DFT results

HSE06-D3(BJ)//r²SCAN+rVV10 gives MoCl5 adsorbed on a full inhibitor layer of (dimethylamino)trimethylsilane (bound by SiMe3(NMe2) + H* → SiC3H9* + C2H7N; 2.8 per nm²) on amorphous SiO$_{2}$ with 4.1×10¹⁴ OH/cm² (1.45 nm² supercell) (remark: not checked against measurements; one patch of a glass that a learned potential made; the slab has a lower form) a molecular E$_{ads}$, negative for exothermic adsorption of -0.73 eV.